1. SiH$_3$SiH(ads) → SiH$_3$(ads) + SiH(ads) on Mo$_3$Si(110) with Si termination: harmonic transition-state theory on RPBE//rev-vdW-DF2 (remark: an adsorbate has partly split) log10 of the forward rate constant in s⁻¹ at 200 °C 7.8, log10 of the forward rate constant in s⁻¹ at 300 °C 8.7, log10 of the forward rate constant in s⁻¹ at 400 °C 9.3